Formula  Space group  Theory  Remark  Result
triclinic Ba2As6O11  P1  r2SCAN  signs depend on the cell's orientation  piezoelectric matrix element e21 (stress-charge form) 0.15 C/m²; piezoelectric matrix element e22 (stress-charge form) -0.32 C/m²; piezoelectric matrix element e23 (stress-charge form) -0.28 C/m²; piezoelectric matrix element e24 (stress-charge form) -0.24 C/m²; piezoelectric matrix element e25 (stress-charge form) 0.00 C/m²; piezoelectric matrix element e26 (stress-charge form) 0.42 C/m²
Zn(IO3)2  P21  r2SCAN  signs depend on the cell's orientation  piezoelectric matrix element e34 (stress-charge form) -0.87 C/m²; piezoelectric matrix element e36 (stress-charge form) 0.04 C/m²
tetragonal silver magnesium indium selenide (AgMg2InSe4)  I-42m  r²SCAN+rVV10 and r²SCAN  signs depend on the cell's orientation  piezoelectric matrix element e14 (stress-charge form) -0.22 C/m²; piezoelectric matrix element e36 (stress-charge form) -0.23 C/m²
monoclinic KHTeOF4  P21  r2SCAN  signs depend on the cell's orientation  piezoelectric matrix element e34 (stress-charge form) -0.08 C/m²; piezoelectric matrix element e36 (stress-charge form) 0.08 C/m²
hexagonal yttrium aluminum vanadium sulfide (Y3AlVS7)  P63  r²SCAN and HSE06  signs depend on the cell's orientation  piezoelectric matrix element e14 (stress-charge form) 0.03 C/m²; piezoelectric matrix element e15 (stress-charge form) 0.11 C/m²; piezoelectric matrix element e31 (stress-charge form) -0.15 C/m²; piezoelectric matrix element e33 (stress-charge form) -0.79 C/m²
trigonal lithium magnesium aluminum fluoride (LiMgAlF6)  P321  r2SCAN  signs depend on the cell's orientation  piezoelectric matrix element e11 (stress-charge form) 0.02 C/m²; piezoelectric matrix element e14 (stress-charge form) -0.12 C/m²
half-Heusler TaCoSn  -  r2SCAN  signs depend on the cell's orientation  piezoelectric matrix element e14 (stress-charge form) -1.22 C/m²
orthorhombic germanium dioxide  Ima2  r2SCAN  signs depend on the cell's orientation  piezoelectric matrix element e15 (stress-charge form) 0.10 C/m²; piezoelectric matrix element e24 (stress-charge form) 0.07 C/m²; piezoelectric matrix element e31 (stress-charge form) 0.36 C/m²; piezoelectric matrix element e32 (stress-charge form) 0.20 C/m²; piezoelectric matrix element e33 (stress-charge form) -0.29 C/m²
monoclinic magnesium beryllium telluride (MgBe2Te3)  Cc  r²SCAN+rVV10 and r²SCAN  signs depend on the cell's orientation  piezoelectric matrix element e31 (stress-charge form) -0.04 C/m²; piezoelectric matrix element e32 (stress-charge form) -0.04 C/m²; piezoelectric matrix element e33 (stress-charge form) 0.01 C/m²; piezoelectric matrix element e35 (stress-charge form) -0.02 C/m²
monoclinic SiPN3  Cc  r2SCAN  signs depend on the cell's orientation  piezoelectric matrix element e31 (stress-charge form) -0.02 C/m²; piezoelectric matrix element e32 (stress-charge form) -0.43 C/m²; piezoelectric matrix element e33 (stress-charge form) -0.07 C/m²; piezoelectric matrix element e35 (stress-charge form) 0.03 C/m²
orthorhombic calcium zinc aluminum oxide (Ca3ZnAl4O10)  Pca21  r2SCAN  signs depend on the cell's orientation  piezoelectric matrix element e15 (stress-charge form) -0.09 C/m²; piezoelectric matrix element e24 (stress-charge form) -0.06 C/m²; piezoelectric matrix element e31 (stress-charge form) -0.14 C/m²; piezoelectric matrix element e32 (stress-charge form) -0.07 C/m²; piezoelectric matrix element e33 (stress-charge form) -0.02 C/m²
NdP3O9  C2221  r2SCAN  signs depend on the cell's orientation  piezoelectric matrix element e14 (stress-charge form) -0.01 C/m²; piezoelectric matrix element e25 (stress-charge form) -0.11 C/m²; piezoelectric matrix element e36 (stress-charge form) 0.07 C/m²
AlCrSbO6  P42nm  r²SCAN+U and HSE06  signs depend on the cell's orientation  piezoelectric matrix element e15 (stress-charge form) 0.07 C/m²; piezoelectric matrix element e31 (stress-charge form) -0.03 C/m²; piezoelectric matrix element e33 (stress-charge form) 0.10 C/m²
tetragonal magnesium cadmium sulfide (MgCdS2)  I-42d  r2SCAN  signs depend on the cell's orientation  piezoelectric matrix element e14 (stress-charge form) 0.31 C/m²; piezoelectric matrix element e36 (stress-charge form) 0.29 C/m²
wurtzite-stannite Cu2CdSiSe4  -  r2SCAN  signs depend on the cell's orientation  piezoelectric matrix element e15 (stress-charge form) 0.09 C/m²; piezoelectric matrix element e24 (stress-charge form) 0.06 C/m²; piezoelectric matrix element e31 (stress-charge form) 0.12 C/m²; piezoelectric matrix element e32 (stress-charge form) 0.14 C/m²; piezoelectric matrix element e33 (stress-charge form) -0.21 C/m²
CaSO4  P6422  r2SCAN  signs depend on the cell's orientation  piezoelectric matrix element e14 (stress-charge form) 0.03 C/m²